Q: What does r²SCAN+rVV10 with HSE06 band edges give for F-43m ZnS(110) on R-3c LaAlO3(10-14)?
A: The valence band step from LaAlO$_{3}$ to ZnS is 1.94 eV and the conduction band step from LaAlO$_{3}$ to ZnS is 0.103 eV.